Computed values

We ran r2SCAN+rVV10 with HSE06 band edges on a BeO(0001)A [P63mc]/La2Pd2O5(110) [P42/m] junction and found that its hole barrier from BeO into La2Pd2O5 is -3.16 eV and its electron barrier from La2Pd2O5 into BeO is 3.58 eV.

We ran r2SCAN+rVV10 with HSE06 band edges on an Y2Ti2O7(110) [Fd-3m]/CdS(110) [F-43m] junction and found that its hole barrier from Y2Ti2O7 into CdS is -1.15 eV and its electron barrier from CdS into Y2Ti2O7 is 1.24 eV.

When a MgF2(100) [P42/mnm]/RaF2(110) [Fm-3m] junction is calculated with r2SCAN+rVV10 with HSE06 band edges, the hole barrier from MgF2 into RaF2 is -2.49 eV and the electron barrier from RaF2 into MgF2 is -0.66 eV.

We ran r2SCAN+rVV10 with HSE06 band edges on a BaZrO3(100) [Pm-3m]/HgCdTe2(001) [P-4m2] [zincblende (100)] junction and found that its hole barrier from BaZrO3 into HgCdTe2 is -1.86 eV and its electron barrier from HgCdTe2 into BaZrO3 is 2.39 eV.

When F-43m GaSb(110) on I41/amd HfSiO4(100) is calculated with r2SCAN+rVV10 with HSE06 band edges, the hole barrier from GaSb into HfSiO4 is 4.61 eV and the electron barrier from HfSiO4 into GaSb is -2.07 eV.

When an AlAs(110) [F-43m]/CuBr(110) [F-43m] junction is calculated with r2SCAN+rVV10 (remark: not checked against measurements), the hole barrier from AlAs into CuBr is -0.29 eV and the electron barrier from CuBr into AlAs is 0.52 eV.

When F-43m AlP(100) on C2/m AlNbO4(001) is calculated with r2SCAN+rVV10 with HSE06 band edges, the hole barrier from AlP into AlNbO4 is 3.61 eV and the electron barrier from AlNbO4 into AlP is 0.76 eV.

We ran r2SCAN+rVV10 with HSE06 band edges on I-42m Cu2CdGeSe4(103) on I41/amd HfSiO4(101) and found that its hole barrier from Cu2CdGeSe4 into HfSiO4 is 2.91 eV and its electron barrier from HfSiO4 into Cu2CdGeSe4 is -3.56 eV.